Calculated properties

| Formula | System | Theory | Remark | ¹⁷O quadrupolar coupling constant C_Q [MHz] |
|---|---|---|---|---|
| amorphous InGaZnO4 of low density (4.75 g/cm³) | O atom (bonded to 2 In, 1 Ga and 1 Zn; 3.62 Å from the defect) at interstitial H (charge +1; as a hydroxyl; nearest metals In at 2.6 Å, In at 2.7 Å, Zn at 3.0 Å, Zn at 3.6 Å and Zn at 3.8 Å) | LAK on r2SCAN geometries | such values missed their lab check; a learned potential made the glass | -4.01 |